First-principles data

We ran N12 on In2NiPd [Fm-3m] and found that its N(E) within ~0.4 eV of E_F is 0.427 states/eV per atom.

When neutral antisite Cr on the Ti sublattice (CrTi) in ordered Hf0.5Ti0.5Cr2 [F-43m] (supercell of 24 atoms) is calculated with HSE12s, the N(E) within ~0.4 eV of E_F is 0.444 states/eV per atom.

We ran PBEsol on a neutral Ti vacancy in Ti2NbIn [P4/mmm] (32-atom cell) and found that its N(E) within ~0.4 eV of E_F is 1.078 states/eV per atom.

We ran HISS on mitrofanovite Pt3Te4 [R-3m] and found that its N(E) within ~0.4 eV of E_F is 0.256 states/eV per atom.

When a neutral He interstitial in Sr3YIr8 [Cm] (36-atom cell) is calculated with MS-PBEl, the N(E) within ~0.4 eV of E_F is 0.801 states/eV per atom.

We ran LDA on a neutral Zn-site vacancy (VZn) (4-fold site) in BaGaZn3 [I4mm] (supercell of 25 atoms) and found that its N(E) within ~0.4 eV of E_F is 0.538 states/eV per atom.

We ran r²SCAN on a neutral Pd-site vacancy (VPd) (12-fold site) in Ge2La2Pd5 [P4/mmm] (supercell of 36 atoms) and found that its N(E) within ~0.4 eV of E_F is 0.444 states/eV per atom.

When a substitutional Al impurity at the Ge site (AlGe) (next to 2 Ge and 6 Sc) in scandium digermanide [Cmcm] (1 of 36 replaced) is calculated with PBEsol, the N(E) within ~0.4 eV of E_F is 0.426 states/eV per atom.

When a substitutional Sn impurity at the Ge site (SnGe) in Ge2Rh3 [P-3m1] (1 of 12 replaced) is calculated with WC (remark: doubtful), the N(E) within ~0.4 eV of E_F is 0.328 states/eV per atom.

When a substitutional Ge impurity at the Al site (GeAl) in MoSi2-type AlAu2 (1 of 16 replaced) is calculated with HSE06, the N(E) within ~0.4 eV of E_F is 0.200 states/eV per atom.

We ran SCAN on CNb3 [Pmmn] and found that its N(E) within ~0.4 eV of E_F is 0.521 states/eV per atom.

We ran r²SCAN on HfIr2Sc [P4/mmm] (remark: doubtful) and found that its N(E) within ~0.4 eV of E_F is 0.467 states/eV per atom.

We ran PBEsol on a neutral Ge-site vacancy (VGe) (8-fold site) in Ge4Zr5 [P63/mcm] (supercell of 36 atoms) and found that its N(E) within ~0.4 eV of E_F is 0.540 states/eV per atom.

We ran PBEsol on a substitutional Cu impurity at the Ni site (CuNi) in L10 NiPt [P4/mmm] (1 of 16 replaced) and found that its N(E) within ~0.4 eV of E_F is 1.483 states/eV per atom, its spin polarization near the Fermi level is -31.26 %, its total spin magnetic moment of the cell is 14.85 μ_B and its largest atomic spin magnetic moment is 0.740 μ_B.

When a substitutional Hf impurity at the Ti site (HfTi) (site 1 of 2) in ordered TiTa0.5Nb0.5C2 [P4mm] (1 of 8 replaced) is calculated with r2SCAN+SOC, the N(E) within ~0.4 eV of E_F is 0.265 states/eV per atom.

When a neutral P-on-Se antisite in Ti4C2PSe [P-6m2] (32-atom cell) is calculated with HSE12, the N(E) within ~0.4 eV of E_F is 0.314 states/eV per atom.

When a substitutional Pd impurity at the Fe site (PdFe) in diiron boride [I4/mcm] (1 of 16 replaced) is calculated with r²SCAN, the N(E) within ~0.4 eV of E_F is 0.445 states/eV per atom, the spin polarization near the Fermi level is -42.58 %, the total spin magnetic moment of the cell is 35.11 μ_B and the largest atomic spin magnetic moment is 2.620 μ_B.

We ran r2SCAN+D3(BJ) on a neutral Ti-site vacancy (VTi) (site 2 of 2) in OTi3Zn [Cmcm] (supercell of 30 atoms) and found that its N(E) within ~0.4 eV of E_F is 0.679 states/eV per atom.

When CaF2-type nickel disilicide is calculated with sX-LDA, the N(E) within ~0.4 eV of E_F is 0.307 states/eV per atom.

When cubic Laves phase Mo2Zr is calculated with PBEsol, the N(E) within ~0.4 eV of E_F is 0.627 states/eV per atom.

We ran HSE06 on a substitutional N impurity at the C site (NC) (site 2 of 4) in C7Hf5Ti2 [C2/m] (1 of 21 replaced) and found that its N(E) within ~0.4 eV of E_F is 0.095 states/eV per atom.

When a substitutional Pb impurity at the As site (PbAs) in As3Y5 [P-31m] (1 of 18 replaced) is calculated with r²SCAN, the N(E) within ~0.4 eV of E_F is 0.669 states/eV per atom.

When ordered W1.5Mo0.5C [P2/m] is calculated with PBEsol, the N(E) within ~0.4 eV of E_F is 0.509 states/eV per atom.

When a neutral Pd vacancy in ScPdGa4 [P21/m] (24-atom cell) is calculated with HSE12s, the N(E) within ~0.4 eV of E_F is 0.267 states/eV per atom.

When AlHf4Ni [I422] is calculated with LDA, the N(E) within ~0.4 eV of E_F is 1.163 states/eV per atom.

When AlAsIn3N3 [Pm] is calculated with HSE06, the N(E) within ~0.4 eV of E_F is 0.114 states/eV per atom.

We ran r²SCAN on a substitutional In impurity at the Si site (InSi) (4-fold site) in CoGe2PdSi2 [R3m] (1 of 8 replaced) and found that its N(E) within ~0.4 eV of E_F is 0.298 states/eV per atom.

We ran HISS on Pt substituting for Pd in delafossite PdCoO2 [R-3m] (14.3% Pt) and found that its N(E) within ~0.4 eV of E_F is 0.071 states/eV per atom.

We ran HSEsol on a substitutional Ca impurity at the Mg site (CaMg) in In2MgZr9 [P4/mmm] (1 of 4 replaced) and found that its N(E) within ~0.4 eV of E_F is 0.777 states/eV per atom.

When neutral antisite Sn on the Al sublattice (SnAl) in Al2BaSn2 [I4/mmm] (supercell of 25 atoms) is calculated with r²SCAN, the N(E) within ~0.4 eV of E_F is 0.330 states/eV per atom.

We ran r²SCAN on a substitutional Si impurity at the Ge site (SiGe) (9-fold site) in BaGe4Pd6 [P-6m2] (1 of 12 replaced) and found that its N(E) within ~0.4 eV of E_F is 0.413 states/eV per atom.

When a neutral Nb-site vacancy (VNb) (14-fold site) in Nb3PdTi4 [Pmmm] (supercell of 32 atoms) is calculated with r²SCAN, the N(E) within ~0.4 eV of E_F is 1.347 states/eV per atom.